First-principles data

the gas-phase dissociation Co(acac)(C4H6) → Co(acac) + 1,3-C4H6, acac: acetylacetonato, ligand: butadiene
functional: ωB97M-V//ωB97X-D3(BJ)
remark: not checked against measurements; spin-contaminated
bond dissociation energy D_0: 1.92 eV

the gas-phase dissociation WCl5(OSiMe3) → WCl5 + OSiMe3
functional: ωB97M-V//ωB97X-D3(BJ)
remark: not checked against measurements
bond dissociation energy D_0: 3.36 eV

gas-phase dissociation SbCl3(PMe3) → SbCl2(PMe3) + Cl
functional: ωB97M-V//ωB97X-D3(BJ)
remark: not checked against measurements
bond dissociation energy D_0: 3.28 eV

the gas-phase dissociation WF5(NiPr2) → WF5 + NiPr2
functional: ωB97M-V//ωB97X-D3(BJ)
remark: not checked against measurements
bond dissociation energy D_0: 2.90 eV

the gas-phase dissociation Ru(CO)3(PH3) → Ru(CO)3 + PH3
functional: CCSD(T)//ωB97X-D3(BJ)
remark: not checked against measurements; some of this molecule's thresholds have a large triples correction
bond dissociation energy D_0: 1.59 eV

gas-phase dissociation YCl3(SMe2) → YCl3 + Me2S
functional: CCSD(T)//ωB97X-D3(BJ)
remark: not checked against measurements
bond dissociation energy D_0: 1.29 eV

gas-phase dissociation SeCl(NEt2) → Se(NEt2) + Cl
functional: PBE0-D3(BJ)//ωB97X-D3(BJ)
remark: not checked against measurements
bond dissociation energy D_0: 2.57 eV

gas-phase dissociation Co(acac)(C2H4) → Co(C2H4) + acac, acac: acetylacetonato
functional: r2SCAN-D4//ωB97X-D3(BJ)
remark: not checked against measurements; a ground state's spin is unsure
bond dissociation energy D_0: 4.77 eV

MoO₂Cl₂(thf) → MoO₂Cl₂ + thf in the gas phase, thf: tetrahydrofuran
functional: PBE0-D3(BJ)//ωB97X-D3(BJ)
remark: not checked against measurements
bond dissociation energy D_0: 0.52 eV

gas-phase dissociation TeCl(NHtBu) → Te(NHtBu) + Cl
functional: B2GP-PLYP-D3(BJ)//ωB97X-D3(BJ)
remark: not checked against measurements
bond dissociation energy D_0: 2.70 eV

gas-phase dissociation Mg(NH2)(NHtBu) → Mg(NHtBu) + NH2
functional: PBE0-D3(BJ)//ωB97X-D3(BJ)
remark: not checked against measurements
bond dissociation energy D_0: 3.39 eV

gas-phase dissociation AsMe2(OSiMe3) → AsMe2 + OSiMe3
functional: r2SCAN-D4//ωB97X-D3(BJ)
remark: not checked against measurements
bond dissociation energy D_0: 3.53 eV